Computed values

Calculations on an In atom (bonded to 5 O; to 6 O without the defect; 2.91 Å from the defect) at interstitial H (charge +1; as a hydroxyl; nearest metals Zn at 2.3 Å, In at 2.5 Å, Zn at 2.7 Å, Zn at 2.7 Å and Zn at 2.8 Å) in non-crystalline In-Zn oxide of metal composition In:Zn = 1:3 with DFT-r2SCAN (remark: such values missed their lab check, which had only other elements; a learned potential made the glass; includes a lasting rearrangement of the glass) yield a C_Q (e²qQ/h) of ¹¹⁵In of 284 MHz and a ηQ of 0.75.
With DFT-r2SCAN, we obtain for a Zn atom (bonded to 4 O; 3.19 Å from the defect) at interstitial H (charge -1; as a hydroxyl; nearest metals Ga at 2.5 Å, In at 2.5 Å, In at 2.6 Å, In at 2.7 Å and Zn at 2.8 Å) in amorphous multicomponent oxide with In, Ga and Zn cations in a mole ratio of 1:1:4 (remark: not checked against measurements; a learned potential made the glass; it may ionize in a larger cell; metals trap two of the electrons, and in HSE06 such forms are almost never as stable as charge +1; includes a lasting rearrangement of the glass; without the cell's charged background, about 0.2 eV higher per unit of positive charge; with the core hole its sign may differ) an initial-state Zn 1s core-level binding energy shift relative to the Zn average in the defect-free film of 0.10 eV and a Zn 1s BE shift (initial state only, same atom, defective minus pristine) of -0.07 eV.
With HSE06 on r²SCAN+rVV10 geometries, we obtain for wurtzite GaN co-doped with Zn (12.5% of cation sites) and Ti (12.5% of cation sites) (zero stress, single Ga36Zn6Ti6N48 SQS, lowest-energy unconstrained switching path found, 48 f.u. reversed) (remark: not checked against measurements) an energy barrier for polarization reversal of 88.5 meV per formula unit.
With ωB97M-V//r²SCAN+rVV10, we obtain for the reaction O-H* + O-ZrCl3* → (O)2ZrCl2* + HCl (later ligand exchange; following O-H* + ZrCl4 → O-ZrCl3* + HCl; the grafted Zr is bonded to one O and one OH of the surface) on amorphous InGaZnO4 surface with an OH density of 6.9 nm⁻² (1.16 nm² supercell) (remark: not checked against measurements; one patch of a glass that a learned potential made) an energy of reaction to the separated products of 1.43 eV.
With r²SCAN+rVV10, we obtain for N2 precursor or reactant on a fluorinated monoclinic HfO2(-111) surface with 18.3 fluorine atoms per nm² (molecularly adsorbed at 0.76 per nm²) (remark: the surface is metastable, as it has a lower form) an E_def,surf of 0.06 eV, an adsorbate strain energy (distortion/interaction analysis) of 0.00 eV, an interaction energy of the deformed adsorbate and surface of -0.28 eV, a nonlocal dispersion contribution to the adsorption energy of -0.14 eV, a change in zero-point energy upon adsorption of 0.04 eV and a highest harmonic wavenumber of the adsorbate of 2440 cm^-1.
With r²SCAN on r²SCAN+rVV10 geometries, we obtain for a surface Rh atom (bonded to 9 Rh, and to O of the adsorbate; 0.1 Å above the adsorbate-free surface's top heavy atom) beside intact adsorbed SiMe3(OMe) on clean Rh(111) (coverage 1.01 × 10¹⁴ cm⁻²) a ground-state Bader charge of Rh of 0.09 e and a Bader atomic charge q(Rh) in the core-hole final state, hole charge counted of -0.03 e.
Calculations on P on C's site next to a vacancy of Si in 4H-SiC (P63mc) (on the hexagonal site of Si and the quasi-cubic site of C, net spin 0 μB at charge -1 and 1 μB at charge -2, in a metastable form at charge -2) with HISS (remark: the same atoms are lower as another defect; a lower electronic state was found; other motions may carry the capture; such barriers missed their lab check, and real ones can be far lower) yield a Marcus hole-capture barrier, q = -2 of 0.80 eV.
With transition-state theory on ωB97M(2)//PBE0-D3(BJ), we obtain for the gas-phase reaction SiH3(NHEt) → SiH4 + HN=CHMe (remark: not checked against measurements) a log10[k∞(200 °C)/s⁻¹] of -23.2, a log10[k∞(300 °C)/s⁻¹] of -16.9 and a log10[k∞(400 °C)/s⁻¹] of -12.5.
Calculations on the gas-phase reaction InI2 → InI + I with a collision-limit estimate on r²SCAN-D4//PBE0-D3(BJ) (remark: not checked against measurements) yield an upper limit of log10 k∞ (k∞ in s⁻¹) at 200 °C of 2.4, an upper limit of log10 k∞ (k∞ in s⁻¹) at 300 °C of 4.6 and an upper limit of log10 k∞ (k∞ in s⁻¹) at 400 °C of 6.2.
Calculations on dissociative electron ionisation of an isolated HfOF molecule giving neutral HfO, F⁺ and 2 outgoing electrons with ωB97M-V//ωB97X-D3(BJ) (remark: not checked against measurements) yield a thermochemical reaction threshold ΔE(0 K) of 23.14 eV.
With ωB97X-D3(BJ), we obtain for the gas-phase oxidative addition CoCp(CO) + N2H4 → Co(NH2)2Cp(CO) a change in entropy from reactants to products at 298 K and 1 bar of -179.5 J/(mol K) and a zero-point vibrational energy contribution to the heat of reaction of 1.5 kJ/mol.
Calculations on TiI3* on Al-terminated Al3Ti(110) with rev-vdW-DF2 yield a shortest Ti(adsorbate)–Ti(surface) bond length of 2.64 angstrom, a nearest surface Al distance from adsorbate Ti of 2.88 angstrom, a nearest surface Al distance from adsorbate I of 2.90 angstrom and a longest Ti-I bond length in the adsorbate of 2.81 angstrom.
Calculations on outward diffusion of F at the Al/Rh-terminated RhAl(110) surface (1.3 F atoms/nm², from its most stable site 2.15 to 4.3 Å deep to that on the surface) with rev-vdW-DF2 + harmonic transition-state theory (remark: not checked against measurements) yield a base-10 logarithm of the rate constant in s⁻¹ at 200 °C of 9.7, a base-10 logarithm of the rate constant in s⁻¹ at 300 °C of 10.2 and a base-10 logarithm of the rate constant in s⁻¹ at 400 °C of 10.6.
With r²SCAN+rVV10 with HSE06 band edges + a hydrogenic model with r²SCAN's band mass, we obtain for the Si interstitial in InSb-I (remark: an unsure finite-size correction; a lower state may be missing; spin-orbit coupling matters here, and is left out; this method missed its lab check) a double donor level (2+/+) above Ev of 0.35 eV, a double donor level (2+/+) below Ec of 0.01 eV, a donor level (+/0) above Ev of 0.36 eV and a donor level (+/0) below Ec of 0.00 eV.
With PBEsol ΔSCF on r²SCAN+rVV10 geometries, we obtain for an O atom (in C2H3O2; bonded to C, and to In of the surface; one of 2 alike) of reacted acetic acid (split into C2H3O2 (on In) and H (on O)) on clean In2O3(111) (bixbyite, space group Ia-3) (coverage 0.56 × 10¹⁴ cm⁻²) (remark: not checked against measurements; other products may be lower) a chemical shift ΔEb of the oxygen 1s binding energy relative to oxygen bonded to carbon in AcOH vapour of -1.22 eV.
Calculations on the reaction N-H* + AlMe2(OiPr) → N-AlMe(OiPr)* + CH4 (first ligand exchange) on α-cristobalite SiO2(101) with 4.9 NH2 per nm² (1.63 nm² cell) with ωB97M-V//r²SCAN+rVV10 with a CCSD(T) cluster correction (remark: not checked against measurements; the surface is metastable, as it has a lower form) yield an adsorption energy prior to reaction, negative for binding of -1.64 eV, a reaction energy with both reactants and products at infinite separation of -2.29 eV, a reaction energy ΔE, separated reactants → adsorbed products (before desorption) of -2.44 eV and a desorption energy E_des (gaseous product) of 0.16 eV.
Calculations on the reaction W(N(CH3)2)* → W* + N(CH3)2* on W(110) with rev-vdW-DF2 yield a tungsten-nitrogen distance in the activated complex (bond being broken) of 3.08 angstrom, an imaginary frequency of the transition state (magnitude, rigid slab) of 107 cm^-1, a transition-state net Bader charge of the adsorbate of -0.56 e and a zero-point energy correction to the forward activation energy of -0.03 eV.
Calculations on gaseous Cu(hfac)2(NCMe) (NCMe: acetonitrile, hfac: hexafluoroacetylacetonato) with PBE0-D3(BJ) yield a dipole moment of the molecule, μ of 4.73 D, an E(HOMO) of -7.76 eV, a computed HOMO–LUMO gap of 4.74 eV, an E_ZPE of 477.3 kJ/mol, a S⦵(298 K) of 825 J/(mol K) and a harmonic IR peak position of the most intense band of 1241 cm^-1.
Calculations on an O atom (bonded to 1 In and 3 Ga at 1.90 to 2.50 Å) in non-crystalline In-Ga oxide of metal composition In:Ga = 3:1 (no defects, quench #2) with DFT-r2SCAN (remark: such values missed their lab check; a learned potential made the glass) yield a ¹⁷O quadrupolar coupling constant C_Q of 4.48 MHz and a ηQ of 0.76.
Calculations on an isolated pair of neutral Rh and Pt atoms (lowest electronic state found, head-on collision, by centre-of-mass energy) with scalar-relativistic r²SCAN (remark: not checked against measurements) yield a r_min at 300 eV of 0.966 angstrom, a r_min at 1000 eV of 0.736 angstrom and a r_min at 3000 eV of 0.541 angstrom.
Calculations on diffusion of the Ni vacancy along the Σ5 (210)[001] symmetric tilt grain boundary in fluorite NiSi2 with DFT-r2SCAN (remark: not checked against measurements) yield an E_seg relative to the same defect in bulk NiSi2 (negative = bound) of -1.29 eV.
With DFT-PBEsol, we obtain for Cu self-diffusion along the Σ13 (431)[-111] symmetric tilt grain boundary in fcc Cu (remark: the same calculation in r2SCAN missed its lab check) an activation energy for diffusion along [-111] (including any defect formation energy) of 1.18 eV, an activation energy for diffusion along [2-57] (including any defect formation energy) of 1.18 eV and an activation energy difference relative to bulk diffusion, along the easiest direction of -0.89 eV.
With transition-state theory on rev-vdW-DF2//r²SCAN+rVV10, we obtain for MoO2Cl2 adsorbed on a full inhibitor layer of bis(dimethylamino)dimethylsilane (bound by SiMe2(NMe2)2 + H* → SiC4H12N* + C2H7N; 1.8 per nm²), less one molecule per cell, on amorphous Al2O3 with 7.2 OH per nm² (1.11 nm² cell, gas at 10 Pa) (remark: not checked against measurements; one patch of a glass that a learned potential made; the slab has a lower form; with estimated vibrations) a base-10 logarithm of the equilibrium fractional coverage of the intact adsorbate at 400 °C, without reactions of -4.5.
With HSE06 on r²SCAN+rVV10 geometries, we obtain for ZrO2 in the tetragonal P42/nmc structure with Y replacing 6.25% of the cations, charge-balanced by vacancies on 1.56% of the O sites (Zr30Y2O63 SQS supercell, one configuration, matched to the polar phase's (111) plane at -3% biaxial strain, own lowest-energy orientation) (remark: not checked against measurements; the tetragonal cell is distorted, and is tetragonal only on average) a highest occupied level relative to that of the polar Pca2_1 film, aligned at the anions of -0.14 eV and a ΔEC relative to the polar Pca21 film (aligned at the anions) of 0.74 eV.